Calculated properties

- Rh_2 on clean Si₀.₅Ge₀.₅(100) p(2×2) (buckled-dimer reconstruction), putative ground state, reactive adsorption included: r2SCAN+rVV10 (remark: an atom lies within the surface; the lowest form lies wholly beneath the top layer; it reacts with the surface, and a lower structure may well be missing) net Bader charge of the cluster -2.09 e, cluster net spin magnetic moment from Hirshfeld analysis 0.3 μB, cluster/support interaction energy with the isolated cluster kept at its adsorbed geometry (positive for attraction) 10.39 eV